- rock-salt KCl (space group Fm-3m), (001) surface, 6.2 Å film: PBEsol distance between the top and bottom atomic planes of the slab 3.135 Å
- Li3N (lithium nitride) (space group P6/mmm), (10-10) face, 18.8 Å thick film: PBEsol (remark: doubtful: the cell may not be fully relaxed) distance between the top and bottom atomic planes of the slab 17.78 Å